G₀W₀@HSE06 with spin-orbit coupling predicts that Sb4As2Te3 (P-3m1) (start: HSE06) has a signed inversion gap at the G0W0 level (negative when bands are inverted) of -0.81 eV.
hybrid DFT (HSE06) predicts that hexagonal Sc2Zr4O8Se2S (P63/mmc) has a calculated band-gap energy of 1.87 eV.
DFT (r2SCAN) gives rhombohedral V4C3N (R-3m) a bulk modulus K of 322 GPa.
DFT (r2SCAN) predicts that tetragonal CeThO4 (I41/amd) has a ΔE_f of -3.95 eV atom⁻¹.
r2SCAN+rVV10 predicts that triclinic La2FeRhTe6 (P-1) has a ρ of 7.02 g/cm³, an energy relative to the most stable decomposition products of 94 meV atom⁻¹, a cohesive energy of 4.46 eV atom⁻¹ and an electronic DOS g(E_F) of 0.23 per eV per atom.
DFT (r2SCAN) gives a (1 0 2)-oriented surface of tetragonal CaNi2Si2 (I4/mmm) (non-spin-polarized) a γ_surf of 1.42 J/m².
DFT (r2SCAN) predicts that tetragonal Zr5BN4 (I4/m) has a bulk modulus K of 239 GPa.
DFT (r2SCAN) predicts that AlB3C3 (C2/m) has a G of 90 GPa and a Young's modulus of elasticity of 233 GPa.
spin-polarised G₀W₀@HSE06 (with r2SCAN+U's spin-orbit coupling added) predicts that monoclinic NiN2O2F4 (C2/m) (start: HSE06) has a HSE06+G0W0 band gap with spin-orbit coupling of 3.74 eV and an onset of unoccupied d states measured from E_C (G0W0+SOC, HSE06 starting point) of 4.59 eV.
diffusion Monte Carlo on cohesion (with LDA's fixed nodes, against r2SCAN+rVV10) gives orthorhombic Y4Zr4O5N4I6 (Immm) a change in cohesive energy on going from DFT to diffusion QMC of -0.04 eV atom⁻¹.
DFT (r2SCAN) gives MnCoIrSi (C2) a ρ of 11.03 g/cm³, an energy relative to the most stable decomposition products of 226 meV atom⁻¹, a cohesive energy of 5.28 eV atom⁻¹ and an electronic DOS g(E_F) of 0.49 per eV per atom.
DFT (r2SCAN) gives orthorhombic Mn2Fe5GaN8 (Cmm2) a mean atomic volume of 11.0 Å³/atom.
DFT (r2SCAN) predicts that tetragonal RbOsO4 (I41/amd) has a net magnetization of 0.00 μB/atom.
r2SCAN+U predicts that monoclinic Mn2MoO6 (C2/c) has a mean atomic volume of 12.2 Å³/atom.
DFT (r2SCAN) gives tetragonal PtIr2O6 (P42/mnm) a net magnetization of 0.15 μB/atom.
r2SCAN+U gives Li3MnAl3O7 (P21) a G of 54 GPa and a Young's modulus of elasticity of 137 GPa.